Computed values

- Y3Pd2Cu in P2_1/m: r2SCAN average Bader charge of Y 1.60 e, average Bader charge of Pd -1.76 e, average Bader charge of Cu -1.28 e
- La2Rh3IrAs4 in P-4m2: r2SCAN average Bader charge of La 1.59 e, average Bader charge of Rh -0.49 e, average Bader charge of Ir -0.68 e, average Bader charge of As -0.26 e
- CsCoUS3 in Cmcm: r²SCAN+rVV10 average Bader charge of Cs 0.81 e, average Bader charge of Co 0.62 e, average Bader charge of U 2.01 e, average Bader charge of S -1.15 e
- Y2Pd5In in I4mm: r2SCAN average Bader charge of Y 1.73 e, average Bader charge of Pd -0.74 e, average Bader charge of In 0.25 e
- SnTeO4 in Pnc2: r2SCAN average Bader charge of Sn 2.57 e, average Bader charge of Te 2.47 e, average Bader charge of O -1.26 e
- CaLaCuTe2Se in Cmcm: r²SCAN+rVV10 average Bader charge of Ca 1.51 e, average Bader charge of La 1.72 e, average Bader charge of Cu 0.18 e, average Bader charge of Te -1.10 e, average Bader charge of Se -1.22 e
- Au3Sb in Cmcm: r2SCAN average Bader charge of Au -0.21 e, average Bader charge of Sb 0.62 e
- CaMg5 in Cmmm: r2SCAN average Bader charge of Ca 1.19 e, average Bader charge of Mg -0.24 e
- LaMgBi3 in Pbcm: r²SCAN+rVV10 average Bader charge of La 1.44 e, average Bader charge of Mg 1.48 e, average Bader charge of Bi -0.97 e
- MoPd5Au2 in I4/mmm: r2SCAN average Bader charge of Mo 1.08 e, average Bader charge of Pd -0.16 e, average Bader charge of Au -0.14 e
- SrMg3Pd in P2_1/m: r2SCAN average Bader charge of Sr 1.26 e, average Bader charge of Mg 0.57 e, average Bader charge of Pd -2.96 e
- CaY2Rh3 in P4/mmm: r2SCAN average Bader charge of Ca 1.29 e, average Bader charge of Y 1.60 e, average Bader charge of Rh -1.50 e
- BaPtAuBi2 in P2_1/m: r²SCAN+rVV10 average Bader charge of Ba 1.32 e, average Bader charge of Pt -1.09 e, average Bader charge of Au -0.66 e, average Bader charge of Bi 0.21 e
- ThSiS in I4/mmm: r2SCAN average Bader charge of Th 2.00 e, average Bader charge of Si -0.72 e, average Bader charge of S -1.28 e
- La2MoO6 in I4_1/acd: r2SCAN average Bader charge of La 2.18 e, average Bader charge of Mo 2.75 e, average Bader charge of O -1.18 e
- KPuGeO5 in C2/c: r²SCAN+U average Bader charge of K 0.86 e, average Bader charge of Pu 2.71 e, average Bader charge of Ge 2.46 e, average Bader charge of O -1.21 e
- Cs2AgClF8 in Immm: r2SCAN average Bader charge of Cs 0.95 e, average Bader charge of Ag 1.50 e, average Bader charge of Cl 1.23 e, average Bader charge of F -0.58 e
- SrGe2Br6 in P2_1/c: r²SCAN+rVV10 average Bader charge of Sr 1.59 e, average Bader charge of Ge 1.01 e, average Bader charge of Br -0.60 e
- Ca6Cu2Sn in Immm: r2SCAN average Bader charge of Ca 1.19 e, average Bader charge of Cu -1.73 e, average Bader charge of Sn -2.64 e
- MoNi in P2_1/m: r2SCAN average Bader charge of Mo 0.42 e, average Bader charge of Ni -0.42 e
- NaSrInCl6 in P-31c: r²SCAN+rVV10 average Bader charge of Na 0.90 e, average Bader charge of Sr 1.64 e, average Bader charge of In 1.75 e, average Bader charge of Cl -0.71 e
- C10H9I3N2 in P-1: r²SCAN+rVV10 average Bader charge of C 0.20 e, average Bader charge of H 0.16 e, average Bader charge of N -1.37 e, average Bader charge of I -0.25 e
- SrLa2Se3 in P-3m1: r²SCAN+rVV10 average Bader charge of Sr 1.46 e, average Bader charge of La 1.56 e, average Bader charge of Se -1.53 e
- Zr2GaSb in P2_1/m: r2SCAN average Bader charge of Zr 1.27 e, average Bader charge of Ga -1.11 e, average Bader charge of Sb -1.44 e